Simulation summary

We ran r2SCAN on KGa2AlF6 (Fm-3m) (remark: without LO-TO splitting) and found that its highest optical phonon frequency at Γ is 596 cm^-1.
We ran r2SCAN on VO (P63/mmc) and found that its highest magnetic moment on any atom is 1.97 μB, its μ_0M_s is 0.00 T and its energy change from FM to the most stable non-FM ordering is -500 meV per magnetic atom.
When yavapaiite-type BaHf(PO4)2 is calculated with r2SCAN, the volume per atom is 15 Å³ per atom.
We ran r2SCAN+D4 on GeNCl (Pmmn) (remark: without LO-TO splitting) and found that its highest optical phonon frequency at Γ is 879 cm^-1.
We ran r2SCAN on Ce2SbON (P42/mmc) and found that its E_f is -2.2 eV atom⁻¹.
We ran r2SCAN+rVV10 on LiSiS (P-3m1) and found that its D_calc is 2.01 g/cm³, its E_hull (compound itself excluded from the hull) is 98 meV per atom and its atomization energy per atom is 4.08 eV atom⁻¹.
We ran r2SCAN on MgAl2P2 (P63/mmc) and found that its net magnetization is 0.0 μB/atom.
When Rb2PtTe2 (Immm) is calculated with HSE06, the calculated min. direct gap is 2.29 eV.
When LaPt2B (P6222) is calculated with r2SCAN, the E_f is -1.0 eV atom⁻¹.
When Na2LiTl2 (I4/mmm) is calculated with PBEsol, the phonon-limited electrical resistivity at 300 K in the lowest-resistivity direction is 15.32 μΩ·cm, the electrical resistivity anisotropy ratio (max/min) is 1.39, the electron-phonon resistivity at 77 K in the Ziman approximation is 3.93 μΩ·cm, the relative temperature coefficient of the electron-phonon resistivity, d(ln ρ)/dT, at 300 K is 0.34 % per K, the Drude relaxation time at 300 K is 6.1 fs and the unscreened plasma energy ħω_p calculated with the PBEsol functional is 6.88 eV.
When LiPN2 (I-42d) (temperature: 300, doping: 19) is calculated with a constant relaxation time in r2SCAN, the n-type Seebeck coefficient S (10¹⁹ cm⁻³, 300 K, CRTA) is -201 μV K⁻¹ and the p-type Seebeck coefficient S (10¹⁹ cm⁻³, 300 K, CRTA) is 455 μV K⁻¹.
When Ni3CdTlS2 (R-3m) is calculated with PBEsol, the net magnetization is 0.0 μB/atom.
We ran r2SCAN on SrAg5 (P6/mmm) and found that its net magnetization is 0.0 μB/atom.
We ran r2SCAN on BiScWO6 (P3) and found that its calculated min. direct gap is 2.84 eV.
We ran r2SCAN+rVV10 on BaMgSbAs (I4/mmm) and found that its smallest eigenvalue of the plasma frequency tensor is 0.11 eV, its solar absorptance αs (flat surface) is 55 %, its −ε1/ε2 at 555 nm is 0.00, its reflectance at 555 nm is 21 %, its daylight transmittance at a film thickness of 10 nm is 70 % and its polarization-dependent reflectance difference (555 nm) is 14 points.
We ran r2SCAN+rVV10 on BaSr3H4I4 (P4mm) and found that its E_f is -1.4 eV atom⁻¹.
We ran PBEsol, at 300 K with vibrations on In4Sb3Te (P-43m) and found that its vibrationally corrected PBEsol equilibrium volume at 300 K is 36.32 Å³ per atom.
We ran DD-r2SCANH with spin-orbit coupling on Zr3TiO8 (Fmm2) and found that its Eg^dir − Eg (DD-r2SCANH) is 0.09 eV.
We ran r2SCAN on Li2PdGe (F-43m) and found that its E_f is -0.5 eV atom⁻¹.
When NbOI2 (Pmn21) is calculated with r2SCAN+D4, the volume per atom is 28 Å³ per atom.
When wurtzite-stannite Cu2HgSiS4 is calculated with HSE06, the E_f is -0.5 eV atom⁻¹.
We ran r2SCAN on Zr3InB (Pm-3m) and found that its D_calc is 6.56 g/cm³, its atomization energy per atom is 5.64 eV atom⁻¹ and its N(EF) is 0.554 per eV per atom.
When RbAuBr3 (C2/m) is calculated with r2SCAN+rVV10, the low-frequency dielectric constant is 15.
We ran r2SCAN+rVV10 on BiAlCl6 (P-31c) and found that its net magnetization is 0.0 μB/atom.
When AuGaSn (P213) is calculated with r2SCAN+rVV10, from the optical spectrum, the plasma frequency of the Drude term is 6.56 eV.
We ran r2SCAN on Li3Rh2 (I4/mmm) and found that its volume per atom is 13 Å³ per atom.
We ran HSE06 on CaMnZnP2 (P21/m) and found that its calculated Eg is 1.2 eV.
When CsCo2TaSe6 (Cm) is calculated with r2SCAN, the E_f is -0.7 eV atom⁻¹.
When CsKAu2S2 (Amm2) is calculated with G0W0 with spin-orbit coupling, the calculated Eg is 3.3 eV.
We ran HSE06 on LuCu2Se2I (R3m) and found that its E_f is -1.0 eV atom⁻¹.
When PbAl2O4 (Ama2) is calculated with r2SCAN (remark: without LO-TO splitting), the highest optical phonon frequency at Γ is 865 cm^-1.
When SrSb2S2 (C2/m) is calculated with r2SCAN, the D_calc is 4.28 g/cm³.